DFT-r2SCAN run on Mg2RhZn3 in No. 166 finished: 11 component of the elastic stiffness tensor in Voigt notation = 163 GPa, 12 component of the elastic stiffness tensor in Voigt notation = 66.5 GPa, 13 component of the elastic stiffness tensor in Voigt notation = 59.9 GPa, 33 component of the elastic stiffness tensor in Voigt notation = 219 GPa, 44 component of the elastic stiffness tensor in Voigt notation = 57.4 GPa, 14 component of the elastic stiffness tensor in Voigt notation = 10.3 GPa
DFT-r2SCAN run on CuMn4InSe8 in No. 216 finished: normalized volume derivative of the magnetic moment, (V/M)(dM/dV) = 0.51, hydrostatic bulk modulus = 67.1 GPa